First-principles data

rhombohedral BTO, aluminum substitutional on titanium (Al(Ti)) by r2SCAN meta-GGA → unpaired electrons (charge +1) 0.0, unpaired electrons (charge 0) 1, unpaired electrons (charge -1) 0.0
Si(111), with one OH on each top Si atom, reaction O-H* + MoO2Cl2 → O-MoO2Cl* + HCl (first ligand exchange), cell cross-section 1.15 nm² parallel to the surface by transition-state theory on r2SCAN+rVV10 (remark: this method missed its lab check on barriers) → log10 of the rate of crossing the barrier in s⁻¹ (from the gas at 1 Torr, per free site, 100 °C) 2.3, log10 of the rate of crossing the barrier in s⁻¹ (from the gas at 1 Torr, per free site, 200 °C) 1.8, log10 of the rate of crossing the barrier in s⁻¹ (from the gas at 1 Torr, per free site, 300 °C) 1.6, log10 of the rate of crossing the barrier in s⁻¹ (from the gas at 1 Torr, per free site, 400 °C) 1.4, log10 of the rate constant of crossing the barrier in s⁻¹ (from the adsorbed state, 100 °C) 3.2, log10 of the rate constant of crossing the barrier in s⁻¹ (from the adsorbed state, 200 °C) 5.3
gas-phase electron-impact dissociative ionization VOF + e⁻ → O⁺ + VF + 2e⁻ by ωB97M-V//ωB97X-D3(BJ) (remark: not checked against measurements) → thermochemical threshold energy at 0 K 20.07 eV
the gas-phase reaction cyclo[CH(SiH3)CHCHCHCH] → cyclo[C(SiH2)CHCHCHCH] + H2 by transition-state theory on ωB97M(2)//PBE0-D3(BJ) with Lindemann falloff (remark: the same calculation in ωB97M-V missed its lab check on main-group rates) → log10 of the rate constant in s⁻¹ (300 °C, in 100 Pa of N2) -15.3